Computed values

With r2SCAN on r2SCAN+rVV10 geometries, we obtain for a Si atom (bonded to 3 Cl and Si) of intact adsorbed Si2Cl6 on p(2×2) asymmetric-dimer reconstruction of clean Ge(100) (adsorbed at a surface density of 0.78 × 10¹⁴ per cm²) (remark: at best metastable, as a reacted form is lower) a Bader charge on Si in the ground state of 1.72 e, an atoms-in-molecules (AIM) charge on Si with the core vacancy present and its charge counted of 1.28 e and an extra electrons in the adsorbate's Bader volumes with the core hole relative to the ground state (overestimate of charge transfer) of 0.42.
Calculations on the Ga_Si–Cl_C center in 4H-silicon carbide (4H polytype, charge 0, on the Si site with 4 C at 1.89 to 1.90 Å and the C site with 4 Si at 1.88 to 1.90 Å, atom: Si with 3 C at 1.85 Å and 3 Si at 2.48 to 2.50 Å, 2.6 Å from the defect) with r²SCAN yield a ground-state Bader charge of Si of 2.00 e and a change in Si Bader charge relative to the perfect crystal of -0.77 e.
With r2SCAN on r2SCAN+rVV10 geometries, we obtain for a surface Si atom (bonded to 4 O, and to F of the adsorbate; 3.3 Å below the adsorbate-free surface's top heavy atom) beside adsorbed atomic F on amorphous SiO2 surface at a coverage of 4.1 Si-CH3 groups per nm² (adsorbed at a surface density of 0.69 × 10¹⁴ per cm²) (remark: one small patch, and a learned potential made the glass; at best metastable, as a reacted form is lower) a Bader charge on Si in the ground state of 3.27 e and an atoms-in-molecules (AIM) charge on Si with the core vacancy present and its charge counted of 3.52 e.
With r2SCAN on r2SCAN+rVV10 geometries, we obtain for a surface Si atom (bonded to 3 N, and to Ru of the adsorbate; 0.2 Å below the adsorbate-free surface's top heavy atom) beside intact adsorbed Ru(EtCp)2 on bare β-Si3N4(0001) (coverage 0.67 per nm²) (remark: the surface is metastable, as it has a lower form; partly dissociated, with a bond stretched by over 18%) a Bader charge on Si in the ground state of 2.50 e and an atoms-in-molecules (AIM) charge on Si with the core vacancy present and its charge counted of 2.11 e.